compound	case	method	remark	result
hydrogen-terminated germanium (110) with one Ge-H bond per top-layer atom	etch step Br2(g) → Br (on a further Ge and a further Ge) + Br (on a further H), with the surface's Ge-Ge and Ge-H parted, which frees HBr (the first reaction of Br2 near the Ge-Ge back bond of (*Ge)(*GeH)2GeH), 1.36 nm² cell	transition-state theory on HSE06-D3(BJ)//r2SCAN+rVV10 with a ωB97M-V cluster correction	r2SCAN+rVV10 missed its lab check on barriers; another bond may react more easily	log10 of the reaction rate per free site in s⁻¹ from the gas phase at 1 Torr and 25 °C -15.3; log10 of the reaction rate per free site in s⁻¹ from the gas phase at 1 Torr and 250 °C -8.0; log10 of the reaction rate per free site in s⁻¹ from the gas phase at 1 Torr and 600 °C -4.0; log10 of the rate constant in s⁻¹ for reaction from the adsorbed state at 25 °C -6.5
α-cristobalite SiO2(101) with a single-silanol density of 4.9 nm⁻²	reaction O-AlMeCl* + H2O → O-AlMe(OH)* + HCl (co-reactant's ligand exchange; following O-H* + AlMe2Cl → O-AlMeCl* + CH4; the grafted Al is bonded to one O and one OH of the surface), 1.63 nm² cell	transition-state theory on RPBE//r2SCAN+rVV10	r2SCAN+rVV10 missed its lab check on barriers; a higher saddle may lie on the way	log10 of the reaction rate per free site (s⁻¹) from the gas phase at 1 Torr and 200 °C -5.4; log10 of the reaction rate per free site (s⁻¹) from the gas phase at 1 Torr and 300 °C -4.1; log10 of the reaction rate per free site (s⁻¹) from the gas phase at 1 Torr and 400 °C -3.2; log10 of the rate constant (s⁻¹) for reaction from the adsorbed state at 100 °C -6.5; log10 of the rate constant (s⁻¹) for reaction from the adsorbed state at 200 °C -2.5; log10 of the rate constant (s⁻¹) for reaction from the adsorbed state at 300 °C 0.1